First-principles data

When the reaction Y-O-H* + SiH3(NiPr2) → Y-O-SiH3* + HNiPr2 (next cycle's ligand exchange; following O-H* + YCp3 → O-Y(C5H5)2* + CpH and then O-Y(C5H5)2* + H2O → O-Y(C5H5)(OH)* + CpH and then O-Y(C5H5)(OH)* + H2O → O-Y(OH)2* + CpH; the grafted Y is bonded to three O and one OH of the surface) on α-cristobalite SiO2(101) with a single-silanol density of 4.9 nm⁻² (lateral cell size 1.63 nm²) is calculated with transition-state theory on HSE06-D3(BJ)//r2SCAN+rVV10 (remark: r2SCAN+rVV10 missed its lab check on barriers; a barrierless path may exist; a surface group had already gained or lost an atom, unlike in the equation; the reference surface relaxed to a lower form; the starting fragment isn't quite the equation's), the log10 surface reaction rate constant (s⁻¹, from the adsorbed state, 100 °C) is 7.0, the log10 surface reaction rate constant (s⁻¹, from the adsorbed state, 200 °C) is 8.3, the log10 surface reaction rate constant (s⁻¹, from the adsorbed state, 300 °C) is 9.1 and the log10 surface reaction rate constant (s⁻¹, from the adsorbed state, 400 °C) is 9.7.